First-principles data

Compound	Space group	System	Functional	Result
rhombohedral Ca4O6Ru	R-3c	(11-20) slab, slab: large	the study of adsorption in HSE06+D4 (starting from r²SCAN's structures)	adsorption energy of hydrogen from HSE06 with the D4 dispersion correction -0.77 eV
triclinic O28Ta3TcThY11	P1	-	r2SCAN meta-GGA	V/N 13.4 Å³ per atom
PtTl	P63/mmc	-	r2SCAN meta-GGA	net magnetic moment μ 0.00 μB per atom
tetragonal BCuHg2S4	I-4	(100) slab	r2SCAN meta-GGA	ionization energy 5.09 eV